r2SCAN with HSE06 band edges predicts that Ba on Si's site in 4H-SiC (space group P63mc) (on the 2a site with 4 C neighbours at a mean 1.88 Å) (remark: the host's gap may be too narrow) has a (2+/+) thermodynamic transition level above the valence band edge of 0.79 eV, a (2+/+) thermodynamic transition level below the conduction band edge of 2.35 eV, a (+/0) thermodynamic transition level above the valence band edge of 1.22 eV, a (+/0) thermodynamic transition level below the conduction band edge of 1.92 eV, a (0/−) thermodynamic transition level above the valence band edge of 1.66 eV and a (0/−) thermodynamic transition level below the conduction band edge of 1.48 eV.
r2SCAN with HSE06 band edges + a polaron self-interaction correction gives the Al_Li defect in trigonal LN (remark: the host's gap is unsure) a (2+/+) thermodynamic transition level above the valence band edge of 4.42 eV and a (2+/+) thermodynamic transition level below the conduction band edge of 0.62 eV.
G₀W₀@r2SCAN + r2SCAN relaxation energies gives the Mn_i defect in ferroelectric orthorhombic zirconium oxide (remark: a lower state may be missing; less sure for a partly filled d or f shell; the carriers may be the host's own; a charge may not be stable; the host's gap may be too narrow; not converged with the cell's size; not checked against measurements) a (2−/3−) thermodynamic transition level above the valence band edge of 5.14 eV.
hybrid DFT (HSE06) predicts that the As_Te defect in zincblende zinc telluride (remark: spin-orbit coupling matters here, and is left out; may be too deep; not checked against measurements) has a (0/−) thermodynamic transition level above the valence band edge of 0.22 eV and a (0/−) thermodynamic transition level below the conduction band edge of 2.11 eV. In experiments on ZnTe (F-43m), the defect level above the valence band is 73 meV, or 0.073 eV (for As, acceptor, anion site) and the defect level above the valence band is 79 meV (for As, acceptor).
HISS predicts that the Os_Ga defect in indium gallium zinc oxide (space group P2/m) (with its cations ordered, net spin 2 μB at charge +1 and 3 μB at charge 0) (remark: this method missed its lab check) has a (+/0) thermodynamic transition level above the valence band edge of 3.23 eV and a (+/0) thermodynamic transition level below the conduction band edge of 0.82 eV.
DFT (r2SCAN) gives Li on Hf's site in monoclinic HfO2 (space group P21/c) (in its lowest form at each charge) (remark: not checked against measurements) a (−/3−) thermodynamic transition level above the valence band edge of 0.86 eV, a pressure derivative of the (-1/-3) level position above the valence-band maximum of 13 meV/GPa and a pressure coefficient of the depth of the (-1/-3) charge transition level below the conduction band edge of -8 meV/GPa.
r2SCAN with HSE06 band edges + a polaron self-interaction correction predicts that Ca on Y's site in cubic Y2O3 (space group Ia-3) (on the 8a site with 6 O neighbours at a mean 2.28 Å) (remark: the host's gap may be too narrow; this method missed its lab check) has a (0/−) thermodynamic transition level above the valence band edge of 1.00 eV and a (0/−) thermodynamic transition level below the conduction band edge of 4.65 eV.
dielectric-dependent range-separated hybrid r2SCAN gives Sn-site Ag in free-standing 1T-SnS2 single layer (remark: such values missed their lab check) a (0/−) thermodynamic transition level above the valence band edge of 1.95 eV, a (0/−) thermodynamic transition level below the conduction band edge of 1.64 eV, an absolute (0/-1) transition level (vacuum level = 0) of -6.08 eV, a (−/2−) thermodynamic transition level above the valence band edge of 3.14 eV, a (−/2−) thermodynamic transition level below the conduction band edge of 0.45 eV and an absolute (-1/-2) transition level (vacuum level = 0) of -4.89 eV.